Computed values

Crystal & System & Functional & Remark & Site-averaged Ti polar displacement δ$_{a}$ [Å] & Average Ti polar off-centering along b [Å] & avg. Ti polar shift ∥ c [Å] & Point-charge polarization with formal ionic charges [μC cm⁻²] \\
\hline
anatase TiO2 with 1 Er for Ti and 1 interstitial H in 16 formula units & lowest arrangement found, stress-free, space group Pm, the ideal anatase cell's axes a ≤ b & GGA-PBEsol & not checked against measurements; includes local shifts around the defects & 0.000 & 0.004 & 0.003 & 0.6 \\